Calculated properties

compound, system, functional, remark, reactive adsorption energy from the gas (negative if exothermic) [eV]
TiCl4 on the bare tungsten (110) surface, "coverage 0.88 per nm², reacted: split into TiCl2 (on W) and 2 × Cl (on W), 2 Ti-Cl bonds opened", rev-vdW-DF2, the same calculation in r2SCAN+rVV10 missed its lab check; other products may be lower, -3.61
"F2 adsorbed on TiN(111), with a full layer of O in the places of the next N", "coverage 1.08 per nm², reacted: split into 2 × F (on Ti), 1 F-F bond opened", r2SCAN+rVV10, not checked against measurements; an idealized termination; other products may be lower, -8.43
adsorbed F atom on GaAs(110) with every outermost Ga capped by one OH and every outermost As by one H, "coverage 0.74 per nm², reacted: HF (with H from the surface, unbound)", r2SCAN+rVV10, "not checked against measurements; the surface is metastable, as it has a lower form; other products may be lower", -3.66
"AlMe3 adsorbed on Si0.5Ge0.5(100), with OH on each dimer's Si and H on its Ge, on alternate sides of the row", "coverage 0.82 per nm², reacted: split into AlC2H7O (with OH from the surface, unbound) and CH3 (on Si), 1 Al-C bond opened", ωB97M-V//r2SCAN+rVV10, "not checked against measurements; one random arrangement of the alloy; counts from the monomer, though the vapour can be largely dimers; other products may be lower", -1.63
B2H6(ads) on bare monoclinic-phase HfO2(-111), "coverage 0.76 per nm², reacted: 1 of its B on 1 O, 3 of its H on 1 Hf, 1 of its B on 1 Hf, rearranged, and in the adsorbate 1 B-H bond opened", rev-vdW-DF2//r2SCAN+rVV10, not checked against measurements; other products may be lower, -1.59
HF/TiO2-terminated tetragonal SrTiO3(001) (clean), "coverage 0.83 per nm², reacted: split into F (on Ti) and H (on O), 1 F-H bond opened", RPBE-D3//r2SCAN+rVV10, not checked against measurements; the real surface's reconstruction is left out; other products may be lower, -1.88
hydroxylated bixbyite In2O3(111) (3.4 bridging OH per nm²) with adsorbed HF, "coverage 0.56 per nm², reacted: split into F (on In) and H (on O), 1 F-H bond opened", r2SCAN+rVV10, not checked against measurements; other products may be lower, -1.57
SiH4 adsorbed on bare α-MoO3(010), "coverage 0.77 per nm², reacted: split into SiH2 (on O) and H2 (unbound), 2 Si-H bonds opened and 1 H-H bond formed", r2SCAN+rVV10, "not checked against measurements; electrons probably enter the slab's conduction band, so it's sensitive to the cell and method; other products may be lower", -2.08
SiBr4 precursor or reactant on an unpassivated α-Al2O3(0001) surface, "coverage 0.73 per nm², reacted: split into SiBr3 (on Al and O) and Br (on Al), 1 Br-Si bond opened", ωB97M-V//r2SCAN+rVV10, not checked against measurements; other products may be lower, -3.64
"AlMe3 adsorbed on bare Ge(100), with buckled dimers (p(2×2))", "coverage 0.78 per nm², reacted: split into AlC2H6 (on Ge) and CH3 (on Ge), 1 Al-C bond opened", RPBE-D3//r2SCAN+rVV10, "the same calculation in r2SCAN+rVV10 missed its lab check; counts from the monomer, though the vapour can be largely dimers; other products may be lower", -1.48
"SiMe3Cl adsorbed on hydroxylated bixbyite Y2O3(111), with 3.1 bridging OH per nm²", "coverage 0.52 per nm², reacted: split into SiC3H9 (on O) and Cl (on Y), 1 Si-Cl bond opened", HSE06-D3//r2SCAN+rVV10, not checked against measurements; other products may be lower, -3.34
"BuSH adsorbed on hydroxylated monoclinic ZrO2(-111), with 4.5 bridging OH per nm²", "coverage 0.75 per nm², reacted: split into C4H9S (on Zr) and H (on O), 1 S-H bond opened", HSE06-D3//r2SCAN+rVV10, not checked against measurements; other products may be lower, -1.56
"C2H4/Si(110):H, with each top-layer Si bonded to a single H", "coverage 0.80 per nm², reacted: C2H5 (with H from the surface, on Si)", ωB97M-V//r2SCAN+rVV10, not checked against measurements; other products may be lower, -1.54
NF3 on the bare AlN(10-10) surface, "coverage 1.08 per nm², reacted: split into N (on N) and 3 × F (on Al), 3 F-N bonds opened", ωB97M-V//r2SCAN+rVV10, not checked against measurements; other products may be lower, -11.07
MoO2Cl2 on the bare ruthenium (0001) surface, "coverage 0.99 per nm², reacted: split into MoO2Cl (on Ru) and Cl (on Ru), 1 Mo-Cl bond opened", vdW-DF2, the same calculation in r2SCAN+rVV10 missed its lab check; other products may be lower, -2.63
SiH4 on the unhydrogenated diamond(100) (2×1) surface with symmetric C–C dimers, "coverage 0.99 per nm², reacted: split into SiH3 (on C) and H (on C), 1 Si-H bond opened", HSE06-D3//r2SCAN+rVV10, the same calculation in r2SCAN+rVV10 missed its lab check; other products may be lower, -4.11